First-principles data

Mn3Te4 in Cmmm was studied in DFT-r2SCAN, where its E_form equals -0.47 eV per atom. Nb3TiTe6 in P6_322 (double counting: fixed, bands: r2scan, kelvin: 600) was studied in r2SCAN+DMFT at 600 K with a fixed double counting, paramagnetic, where its calculated paramagnetic-phase band gap from dynamical mean-field theory equals 0.0 eV and its largest long-lived local moment of the paramagnet along a single axis from dynamical mean-field theory equals 1.06 μB. NiGeRuO5 in P-1 was studied in r2SCAN+U, where its maximum local moment m_max equals 1.67 μB, its magnetization equals 0.00 T and its energetic preference for ferromagnetism over the lowest-lying alternative ordering equals -17 meV per magnetic atom. Within r2SCAN, harmonic, Dy2MgS4 in Fd-3m is found to have a lowest zone-centre optical mode frequency calculated with r2SCAN (negative if imaginary) of 48 cm^-1, a r2SCAN maximum zone-center phonon frequency without the nonanalytic correction of 336 cm^-1, a lowest phonon frequency at cell-doubling wave vectors from r2SCAN (negative values denote imaginary modes) of 42 cm^-1, a most negative vibrational frequency with the r2SCAN meta-GGA (0 if all frequencies are real) of 0 cm^-1, a maximum phonon frequency (r2SCAN) of 361 cm^-1 and a phonon DOS centroid (r2SCAN) of 197 cm^-1. Within PET-MAD, harmonic, on a structure that the potential relaxed and DFT didn't, La2PdS5 in Pc is found to have a MLIP-predicted lowest ω_opt(Γ) (< 0 if imaginary) of 13 cm^-1, a maximum phonon frequency at Γ from a machine-learned interatomic potential (no NAC) of 443 cm^-1, a phonon ω_min over cell-doubling q (ML potential, < 0 if imaginary) of 6 cm^-1, a most negative phonon frequency (MLIP, 0 if no imaginary modes) of 0 cm^-1, a MLIP maximum phonon frequency of 443 cm^-1 and a ⟨ωph⟩ (ML potential) of 192 cm^-1. GaZnYO4 in P-1 was studied in DFT-r2SCAN, where its E_form equals -2.58 eV per atom. Within DFT-r2SCAN, LiCuMn3Se4 in P3m1 is found to have a modulus of elasticity in shear of 15 GPa and a modulus of elasticity in tension of 41 GPa. GaHg5P2O in P2_1/c was studied in r2SCAN+rVV10, where its E_form equals -0.37 eV per atom. Within r2SCAN+U, Fe18Zn5O32 in I-4 is found to have a volume of 11.0 Å³/atom. RuYO4 in P2/c was studied in DFT-r2SCAN, where its bulk modulus B equals 153 GPa. IrHfPtO6 in Pmn2_1 was studied in DFT-r2SCAN (remark: the magnetic order is undecided), where its net magnetization equals 0.02 Bohr magnetons per atom. Within DFT-r2SCAN, RhMnB in P-62m is found to have a maximum local moment m_max of 3.59 μB, a magnetization of 1.41 T, a magnitude of the spin polarisation P at the Fermi energy of 53 % and an energetic preference for ferromagnetism over the lowest-lying alternative ordering of 39.6 meV per magnetic atom. NbFe2 in P6222 (double counting: fixed, bands: r2scan, kelvin: 600) was studied in r2SCAN+DMFT at 600 K with a fixed double counting, where its magnetic-ion character at the poorer band edge in DMFT, set to 0 if gapless or if a wide band determines the gap equals 0.00 %. CuInO in P3 was studied in DFT-r2SCAN, where its mass per unit volume equals 7.80 g/cm³. Ta2ON2 in P31m was studied in DFT-r2SCAN, where its net magnetization equals 0.00 Bohr magnetons per atom. Within DFT-HSE06, WTi2CoN5 in Cm is found to have an E_form of -0.86 eV per atom. ZrSi6 in R-3m was studied in DFT-r2SCAN, where its volume equals 19.2 Å³/atom. Within r2SCANh, cubic Y2O3 in Ia-3 is found to have an E_form of -3.89 eV per atom. In the lab, Y2O3 (Ia-3) shows a formation enthalpy of -3.82 eV/atom (298 K). Within DFT-r2SCAN, Ni4ScP2 in P4_2/mnm is found to have a net magnetization of 0.00 Bohr magnetons per atom. CuAg2SbO4 in P1 was studied in r2SCAN+rVV10, where its volume equals 12.9 Å³/atom. Within r2SCAN+U, Fe3MnCu4Y8O20 in Pm is found to have a net magnetization of 0.00 Bohr magnetons per atom. Within r2SCAN+rVV10, Ni9Cu3Ge10Si2 in P3 is found to have a net magnetization of 0.00 Bohr magnetons per atom. Within r2SCAN+rVV10, TiYLaO5 in Pnma is found to have a mass per unit volume of 5.17 g/cm³, a formation energy with respect to competing phases of 24 meV per atom and a cohesive energy of the solid of 7.21 eV per atom. Al7Co2Fe5 in C2/m was studied in r2SCAN+DMFT at 600 K with a fixed double counting, where its magnetic-ion character at the poorer band edge in DMFT, set to 0 if gapless or if a wide band determines the gap equals 0.00 %.